Q: What does r²SCAN+rVV10 give for C₁₀H₇Br₅O (space group P1̄, #2)?
A: The enthalpy of formation is -0.05 eV per atom.

Task: estimate the r²SCAN+U+rVV10 result for KHgMn₂Cl₈ (space group P1̄, #2).
Answer: enthalpy of formation -1.32 eV per atom

Q: What does r²SCAN give for LaNb₂Ir₂ (space group I4/mmm, #139)?
A: The enthalpy of formation is -0.63 eV per atom.

Q: What does r²SCAN give for SrMgPdAg (space group R3m, #160)?
A: The enthalpy of formation is -0.44 eV per atom.

Task: estimate the r²SCAN result for CuSnAs2 (space group I-42d).
Answer: enthalpy of formation -0.04 eV per atom

Q: What does r²SCAN give for Sr₈CuAu₂ (space group C2/m, #12)?
A: The enthalpy of formation is -0.29 eV per atom.

Q: What does r²SCAN+U give for LiAgNpCl₆ (space group P3̄1c, #163)?
A: The enthalpy of formation is -1.77 eV per atom.

Task: estimate the r²SCAN result for MgPd₄Pt₄ (space group I4/mmm, #139).
Answer: enthalpy of formation -0.27 eV per atom

Q: What does r²SCAN+rVV10 give for MoH₅C₉O₃F₃ (space group P1, #1)?
A: The enthalpy of formation is -0.56 eV per atom.

Task: estimate the r²SCAN result for La2CuIn7 (space group P4mm).
Answer: enthalpy of formation -0.44 eV per atom

Q: What does r²SCAN+rVV10 give for K3NpSn2Te6 (space group C2/m)?
A: The enthalpy of formation is -0.90 eV per atom.

Q: What does r²SCAN give for TmFe₆Ge₆ (space group Immm, #71)?
A: The enthalpy of formation is -0.22 eV per atom.

Task: estimate the r²SCAN result for PdVS2 (space group R3m).
Answer: enthalpy of formation -0.78 eV per atom

Q: What does r²SCAN give for Ni₂PtGe (space group P4/mmm, #123)?
A: The enthalpy of formation is -0.27 eV per atom.

Q: What does r²SCAN+rVV10 give for Sn₄BiSb₂ (space group R3̄m, #166)?
A: The enthalpy of formation is 0.03 eV per atom.

Task: estimate the r²SCAN result for Ce2PdIn8 (space group P4/mmm).
Answer: enthalpy of formation -0.56 eV per atom